Ba<sub>3</sub>Tl<sub>4</sub>O<sub>5</sub> (#164) / r²SCAN+rVV10 / density: 8.21 g/cm³ / cohesive energy: 4.27 eV/atom
SrIr2S4 (Fd-3m) / DFT-r2SCAN / bulk modulus: 104 GPa
Ni4BP (P-6) / PBEsol, harmonic / lowest optical phonon at Γ (negative if imaginary) by PBEsol: 36 cm⁻¹ / highest phonon at Γ without the LO shift by PBEsol: 625 cm⁻¹ / lowest phonon among the waves that double the cell (negative if imaginary) by PBEsol: 43 cm⁻¹ / most imaginary phonon (negative, or 0 if there is none) by PBEsol: 0 cm⁻¹ / top of the phonon spectrum by PBEsol: 631 cm⁻¹ / mean phonon frequency by PBEsol: 269 cm⁻¹
InNi<sub>2</sub>Ti<sub>2</sub> (#127) / DFT-r2SCAN / volume: 14.7 Å³ per atom
HgPd<sub>2</sub>Te (#225) / r²SCAN+rVV10 / energy of formation: -0.12 eV per atom
CrScCs<sub>2</sub>F<sub>6</sub> (#225) / r²SCAN+U / energy of formation: -3.21 eV per atom
RuSnSr<sub>3</sub>O<sub>7</sub> (#107) / DFT-r2SCAN / volume: 13.7 Å³ per atom
RuUB (#62) / DFT-r2SCAN / density: 13.83 g/cm³ / energy above competing phases: 198 meV/atom / cohesive energy: 6.28 eV/atom / states at Fermi level: 0.90 per eV per atom
cubic perovskite PbRbCl<sub>3</sub> / r²SCAN with spin-orbit coupling / valley splitting of the valence edge in r2SCAN: 0.000 meV
CoReSi (#40) / DFT-r2SCAN / shear modulus: 153 GPa / Young's modulus: 394 GPa
Mo<sub>2</sub>Fe<sub>3</sub>Cl<sub>12</sub> (#1) / r²SCAN+U+rVV10 / volume: 22.1 Å³ per atom
Na<sub>2</sub>H<sub>2</sub>S<sub>3</sub>O<sub>10</sub>F<sub>2</sub> (#1) / r²SCAN+rVV10 / net moment: 0.00 μB per atom
MnFeIr4 (Pmmm) / DFT-r2SCAN / net moment: 0.00 μB per atom
NbCsCl<sub>3</sub> (#187) / r²SCAN+rVV10 / density: 4.06 g/cm³ / energy above competing phases: 104 meV/atom / cohesive energy: 4.08 eV/atom
B3O4NH2 (C2) / DFT-HSE06 / net moment: 0.00 μB per atom
FeTaV2O8 (P1) / r²SCAN+U / theoretical band gap: 0.99 eV